First-principles data

Q: What does DD-r2SCAN give for the fluorine–magnesium complex (F_O–Mg_Sc) in C-type scandium oxide (ground-state structure at each charge state q) (remark: the pair may not be bound; not checked against measurements)?
A: The transition level above valence band (0/-2) is 6.24 eV, the pressure coefficient of the transition level's height above the valence band (0/-2) is 17 meV/GPa and the pressure coefficient of the transition level's depth below the conduction band (0/-2) is -9 meV/GPa.

Task: estimate the RPBE result for Sn diffusion along the coincidence interface of Cu(111) with Ta-terminated trigonal Ta2N(0001) (13:9 surface unit cells, twist angle 13.9°, in-plane strain in Ta2N of -1.2% and -1.2%) (remark: the same calculation in r2SCAN missed its lab check; an idealized interface).
Answer: segregation energy from its most stable site in bulk Cu (negative if bound) -0.47 eV